Calculated properties

Mn₇Co (Cmmm); PBE; DOS within ~0.2 eV of EF 1.526 states/eV per atom; spin polarization near EF 74.49 %; largest local magnetic moment (spin contribution) 2.119 μ_B
wurtzite CdS (P63mc), +6.75% shear strain between [0001] and [1-100]; PBE; electron effective mass m* 0.12 m_0 [experiment: unstrained CdS (hexagonal, P63mc): electron mass 0.21 m_e]
GaIn₂BP₄ (Pm); r2SCAN; hole eff. mass (directional harmonic avg.) 0.248 m_0
MgCu₂ZnO₄ (Pmmm); PBE; V/N 9.7 A^3/atom